Computed values

According to RPBE, K₃BiSe₃ in P2₁3, #198 (remark: relaxed again to an a axis 6% longer than its try's) has a RPBE ΔE_ads(*H) of 0.79 eV. At the r2SCAN level, V₂O₃(SO₄)₂ in C2/c, #15 shows a bulk modulus K of 36 GPa. At the r²SCAN+rVV10 level, Ca₄ZrN₄ in P-1, #2 shows a ρ_calc of 3.37 g/cm3, an energy relative to competing phases of 2 meV per atom and a cohesive energy Ec of 5.15 eV/atom. According to HSE06, Zn₂GeSiN₄ in P2₁, #4 has a calculated smallest direct gap of 4.18 eV, a calculated Eg (with SOC) of 4.18 eV, a ρ_calc of 5.52 g/cm3 and an energy relative to competing phases of 6 meV per atom. At the r2SCAN level, LaRh₆Ge₄ in P-6m2, #187 shows a ρ_calc of 10.04 g/cm3, an energy relative to competing phases of -41 meV per atom, a cohesive energy Ec of 5.52 eV/atom and a density of states at the Fermi level of 0.34 per eV per atom. According to HSE06, as a correction to r²SCAN, the (010) facet of Sn₂Ta₂O₇ in Cmc2₁, #36 (atoms: as cut) has an ionisation energy calculated with HSE06 of 5.43 eV and an EA (HSE06) of 2.59 eV. At the r2SCAN level, the (210) facet of CsAg₂BiS₃ in P2₁/c, #14 shows a specific surface energy of 0.23 J/m². According to r2SCAN, a neutral N vacancy in WC-type VN in P-6m2 has a net magnetic moment of the vacancy supercell relative to the pristine supercell of 0.00 μB. According to HSE06, NiV₁₁O₁₈ in P1, #1 has a total magnetic moment per atom of 0.10 μB/atom. At the r2SCAN level, the (210) facet of Nb₁₁W₅ in Pm-3m, #221 shows a specific surface energy of 2.83 J/m². According to HSE06, LiSrP in P6₃/mmc, #194 has a formation enthalpy of -1.09 eV/atom. At the r²SCAN+rVV10 level, In₇AlP₈ in F-43m, #216 shows a ρ_calc of 4.52 g/cm3, an energy relative to competing phases of 9 meV per atom and a cohesive energy Ec of 3.56 eV/atom. At the r²SCAN+rVV10 level, the (100) facet of Ba₂Sn in Pnma, #62 shows a specific surface energy of 0.59 J/m². At the HSE06 level, Ag4TeS5 in P-1 shows a calculated smallest direct gap of 1.41 eV. At the PBE0 level, LiCa₇Zr₈(BO₃)₁₆ in P1, #1 (remark: the magnetic order is undecided) shows a total magnetic moment per atom of 0.01 μB/atom. At the r²SCAN+D4 level, GaSb₂₄As₇S₄₈ in Cm, #8 shows a formation enthalpy of -0.28 eV/atom. According to r2SCAN, Cu₄GaP₁₀ in R3m, #160 has a total magnetic moment per atom of 0.00 μB/atom. At the r2SCAN level, Ca₂Ni₆As₅ in C2/m, #12 shows a G of 22 GPa and an elastic modulus (E) of 61 GPa. At the r2SCAN level, the (111) facet of NbCu₄Sn in F-43m, #216 shows a specific surface energy of 1.01 J/m². According to PBEsol, the (212) facet of Ti₄Nb₃Mo₂ in P-1, #2 has a specific surface energy of 2.28 J/m². Experimentally, Ba5Nb4O15 (P-3m1) has a band gap of 3.8 eV. According to G0W0 from r²SCAN, hexagonal perovskite Ba₅Nb₄O₁₅ has a calculated G₀W₀ gap of 4.50 eV. According to r²SCAN+rVV10, AuGa₅Te₈ in P-42m, #111 has a total magnetic moment per atom of 0.00 μB/atom. At the r²SCAN+rVV10 level, Na5PS4F2 in Amm2 shows a ρ_calc of 2.22 g/cm3, an energy relative to competing phases of 47 meV per atom and a cohesive energy Ec of 3.59 eV/atom. At the r2SCAN level, AgSn₂Sb₃ in Cc, #9 shows a total magnetic moment per atom of 0.00 μB/atom. According to r²SCAN+U, Li₅Ni₃Mn₂O₁₀ in P1, #1 has a bulk modulus K of 134 GPa. At the r2SCAN level, La₅ScIn₆ in Immm, #71 shows a cell volume per atom of 29.4 Å³/atom. At the PBEsol-1/2 level, defect chalcopyrite ZnGa₂S₄ shows a PBEsol-1/2 lowest direct band gap minus fundamental band gap of 0.00 eV. At the r2SCAN level, NiGa₁₅Si₁₆O₄₈ in P31m, #157 (remark: the magnetic order is undecided) shows a total magnetic moment per atom of 0.04 μB/atom. At the r2SCAN level, Ti₄Cr₂Ge₅ in Ibam, #72 shows a ρ_calc of 6.57 g/cm3, an energy relative to competing phases of -9 meV per atom, a cohesive energy Ec of 4.59 eV/atom and a density of states at the Fermi level of 0.59 per eV per atom. According to r2SCAN, the (21-30) facet of Ti₂Mn₃Si in P6₃/mmc, #194 has a specific surface energy of 2.16 J/m². According to r2SCAN, anti-Th3P4-type La₄Bi₃ has a total magnetic moment per atom of 0.38 μB/atom. According to the study of adsorption in HSE06 (starting from r²SCAN's structures), the (110) surface of tetragonal BaTiO3 in P4mm has a ΔE_ads(OH) at the HSE06 level of 1.00 eV.